{"compound": "trigonal In3Ga5TeSe7", "space_group": "P3m1, No. 156", "system": "Al dopant on a Ga site (Al_Ga) (site 3 of 5), 1 in 15", "method": "SevenNet-0+D3(BJ) (machine-learned potential)", "energy of substitution [eV]": -0.2}
{"compound": "Sc3Ga2Al3N8", "space_group": "P3m1", "system": "neutral Ga vacancy (site 1 of 2), 64-atom cell", "method": "r2SCAN", "total magnetic moment per cell [Bohr magnetons]": 3, "maximum spin magnetic moment on a single atom [Bohr magnetons]": 0.662}
{"compound": "orthorhombic Tb2B2C3 (1 0 0)", "space_group": "Cmmm, No. 65", "system": "6.6 Å film", "method": "PBEsol", "⟨dNN⟩ [Å]": 1.719, "z_max − z_min of the slab's atomic positions [Å]": 5.307, "shortest interatomic distance [Å]": 1.326}
{"compound": "hexagonal TiIrGe", "space_group": "P-6m2, No. 187", "system": "neutral C at an interstitial site (C_i), 36-atom cell", "method": "r2SCAN", "maximum host-atom displacement [Å]": 0.201}
{"compound": "tetragonal PtPdSn4", "space_group": "P4/mmm, No. 123", "system": "neutral Sn vacancy (V_Sn), 24-atom cell", "method": "r2SCAN", "average outward displacement of the defect's nearest neighbors [Å]": 0.083, "maximum host-atom displacement [Å]": 0.164}
{"compound": "tetragonal HgZnSTe", "space_group": "P-4m2, No. 115", "system": "As dopant on a Te site (As_Te) (next to 4 Hg), 1 in 8", "method": "HSE06", "remark": "doubtful", "total magnetic moment per cell [Bohr magnetons]": 1}
{"compound": "BiNbO4", "space_group": "Cmc21", "system": "(110) surface, 3.8 Å film", "method": "HSE06", "theoretical electronic band gap [eV]": 4.4, "observed": "bulk BiNbO4 (phase not stated): band gap 3.5 eV"}
{"compound": "tetragonal Ca2InBiN", "space_group": "P4/mmm, No. 123", "system": "neutral Ca-on-In antisite (Ca_In), 30-atom cell", "method": "LDA", "near-Fermi-level density of states (DOS, window half-width ≈ 0.4 eV) [states/eV per atom]": 0.170}